Simulation summary

| crystal | space group | theory | shear modulus [GPa] | Young's modulus [GPa] | Poisson's ratio σ | density ρ [g/cm^3] | K [GPa] | Ranganathan–Ostoja-Starzewski anisotropy index |
|---|---|---|---|---|---|---|---|---|
| CrFeMg14O16 | Pmmm, orthorhombic | r2SCAN+U | 118 | 286 | 0.21 | 3.86 | 167 | 0.20 |
| AlNi9Sc2 | P4/mmm, tetragonal | r2SCAN | 84.7 | 218 | 0.29 | 7.50 | 173 | 0.72 |